[r²SCAN] SbScY (P4/nmm), (100)-oriented surface, slab thickness = 4.3 Å: workfunction = 3.4 eV
[r²SCAN] Au8Rh (I4/mmm), (001)-oriented surface, slab thickness = 8.1 Å: workfunction = 5.2 eV
[HSEsol] 9R copper, (10-11)-oriented surface, slab thickness = 10.8 Å: workfunction = 4.6 eV; vs observed: Cu (Fm-3m): work function 4.65 eV (clean metal electrode)
[HSE06] MoRh2Zn (P4/mmm), (110)-oriented surface, slab thickness = 7.9 Å: workfunction = 4.7 eV
[HSE12] Ga4Rh (P-421c), (001)-oriented surface, slab thickness = 6.5 Å: workfunction = 4.5 eV
[r²SCAN+SOC] Ti3MoN2 (C2/m), (100) surface, 8.5 Å film: workfunction = 3.3 eV
[mBEEF] NbPdSi (P-62m), (10-10)-oriented surface, slab thickness = 14.8 Å: workfunction = 4.4 eV
[HSE12] NbPd2, (010) slab, thickness ~10 Å, Ni replacing the outermost Pd atoms: workfunction = 4.1 eV
[PBEsol] SrAu2Ga2Sn, (11-20) film, about 9 Å thick: workfunction = 3.8 eV
[HSE06] NbPd7 (I4/mmm), (100)-oriented surface, slab thickness = 7.8 Å: workfunction = 4.8 eV
[r²SCAN+SOC] Ag2Au2BiSn (I4mm), (100)-oriented surface, slab thickness = 6.2 Å: workfunction = 4.3 eV
[r²SCAN] TiTa2NbC4 (P4/mmm), (110) surface, 6.6 Å film: workfunction = 3.4 eV
[HSE06] Sc4ZrN5 (Immm), (010) surface, 8.9 Å film (remark: doubtful): workfunction = 2.2 eV
[vdW-DF3-opt1] PtRh2 (Pnma), (100)-oriented surface, slab thickness = 10.8 Å: workfunction = 5.0 eV
[HSE06] CoPt8 (I4/mmm), (100) surface, 12.4 Å film (remark: doubtful): workfunction = 5.0 eV
[HISS] Ir8Cu (I4/mmm), (100) surface, 16.2 Å film: workfunction = 4.7 eV
[vdW-DF] BBi2Pd6 (Fm-3m), (111)-oriented surface, slab thickness = 9.6 Å: workfunction = 4.4 eV
[LDA] MgO8Ti4 (F-43m), (001)-oriented surface, slab thickness = 8.4 Å: workfunction = 3.8 eV
[r²SCAN] MgRh3Y2 (P-3m1), (10-10)-oriented surface, slab thickness = 4.0 Å: workfunction = 3.0 eV
[PBEsol] Cu2NiZn3 (P4/mmm), (101)-oriented surface, slab thickness = 10.4 Å: workfunction = 4.4 eV
[HSEsol] Au2Pt3, (0001) slab, roughly 12 Å in thickness, corresponding to a {111} face of the cubic parent: workfunction = 6.1 eV
[HSE06] CrCu3Pd3 (P63/m), (0001)-oriented surface, slab thickness = 6.6 Å (remark: not the ground state; doubtful: the cells may be in different spin or electronic states, so their differences needn't come from the stated change): workfunction = 4.8 eV
[LDA] Sr2MgAu, (110) film, about 8 Å thick (on the ordered crystal's own axes), with Ag for the outermost Au: workfunction = 2.9 eV
[HSE03] HfVS2Se2, Te substituting for Se (next to 2 Hf and 1 V) in a sheet, 1 in 12 (remark: doubtful): workfunction = 6.1 eV
[PBEsol] Hf3Ni2Si4 (C2/m), (110) surface, 10.7 Å film: workfunction = 3.8 eV
[PBEsol] Co3La3Sb (P63/m), (0001)-oriented surface, slab thickness = 6.4 Å: workfunction = 3.0 eV
[r²SCAN] SiTi5 (Cmmm), (100)-oriented surface, slab thickness = 7.8 Å: workfunction = 3.9 eV
[mBEEF] ordered InAs0.5Sb0.5 (P4/nmm), (100)-oriented surface, slab thickness = 8.5 Å: workfunction = 4.7 eV
[r²SCAN+SOC] Ga5Ti2 (P4/mbm), (100)-oriented surface, slab thickness = 18.1 Å: workfunction = 3.9 eV
[r²SCAN+SOC] Y3Pt2AuZn3 (P-62m), (10-10) surface, 18.9 Å film: workfunction = 3.3 eV
[PBEsol] BiMg4Pd, (001) slab, roughly 10 angstroms thick, using the ordered phase's crystallographic axes, outermost magnesium atoms replaced by indium: workfunction = 3.9 eV
[r²SCAN] Hf5InRu4 (P4/mmm), (110)-oriented surface, slab thickness = 6.7 Å: workfunction = 4.3 eV